Computed values

crystal	system	functional	remark	vertical transition energy for radiative electron capture, initial charge state 0 [eV]	vertical photoionization energy for electron emission from charge state -1 [eV]	Eem for hole capture at q = -1 (vertical, if radiative) [eV]	vertical optical transition energy for hole ionization at q = 0 [eV]
ferroelectric orthorhombic hafnium(IV) oxide	Ti substituting for Hf (TiHf), overall spin moment 0 μB when the defect charge is 0, 1 μB when it is -1	r2SCAN	such energies were too low in their lab check	0.70	2.59	2.35	4.23